Simulation summary

formula & space group & method & remark & result \\
\hline
BaLa$_2$Se$_4$ & I$\bar{4}$2d & r2SCAN+rVV10 and r2SCAN & signs depend on the cell's orientation & piezoelectric constant d14 -11.2 pC/N; piezoelectric constant d36 -11.0 pC/N \\
NbN & I41md & r²SCAN & signs depend on the cell's orientation & piezoelectric constant d15 -0.3 pC/N; piezoelectric constant d31 1.3 pC/N; piezoelectric constant d33 -3.2 pC/N \\
LiFeP$_2$O$_7$ & P2$_1$ & r2SCAN+U and HSE06 & signs depend on the cell's orientation & piezoelectric constant d14 3.0 pC/N; piezoelectric constant d16 3.2 pC/N; piezoelectric constant d21 2.2 pC/N; piezoelectric constant d22 0.4 pC/N; piezoelectric constant d23 1.1 pC/N; piezoelectric constant d25 2.1 pC/N \\
AlCrO$_6$Sb & No. 102 & r2SCAN+U and HSE06 & signs depend on the cell's orientation & piezoelectric constant d15 0.8 pC/N; piezoelectric constant d31 -0.1 pC/N; piezoelectric constant d33 0.3 pC/N \\
CaMn$_2$(P$_2$O$_7$)$_2$ & P1 & r2SCAN+U and HSE06 & signs depend on the cell's orientation & piezoelectric constant d11 -0.3 pC/N; piezoelectric constant d12 1.1 pC/N; piezoelectric constant d13 0.2 pC/N; piezoelectric constant d14 2.2 pC/N; piezoelectric constant d15 1.6 pC/N; piezoelectric constant d16 -3.2 pC/N \\
CoGa$_2$S$_4$ & I$\bar{4}$ & r2SCAN and PBEsol+U & signs depend on the cell's orientation & piezoelectric constant d14 0.1 pC/N; piezoelectric constant d15 2.1 pC/N; piezoelectric constant d31 1.0 pC/N; piezoelectric constant d36 -1.2 pC/N \\
PtVO$_4$ & I4$_1$md & r2SCAN and HSE06 & signs depend on the cell's orientation & piezoelectric constant d15 0.9 pC/N; piezoelectric constant d31 -1.4 pC/N; piezoelectric constant d33 2.2 pC/N \\
ZnInGaTeSe3 & P1 & r2SCAN+rVV10 and r2SCAN & signs depend on the cell's orientation & piezoelectric constant d11 1.0 pC/N; piezoelectric constant d12 -0.4 pC/N; piezoelectric constant d13 -0.2 pC/N; piezoelectric constant d14 -3.7 pC/N; piezoelectric constant d15 1.4 pC/N; piezoelectric constant d16 0.1 pC/N \\